Calculated properties

[r²SCAN ΔSCF on r²SCAN+rVV10 geometries] pristine RuAl (110) facet, surface Ru atom (bonded to 6 Al and 4 Ru, and to Cl of the adsorbate; 0.2 Å above the adsorbate-free surface's top heavy atom; one of 4 alike) beside intact adsorbed WCl5, at a coverage of 1.00/nm² (remark: its lab check passed, but had no case like this; at best metastable, as a reacted form is lower; may include a change of magnetic state): EB(Ru 3d5/2) − EB(substrate Ru 3d5/2) = 0.40 eV, Ru 3d5/2 final-state shift vs. the substrate line = -0.12 eV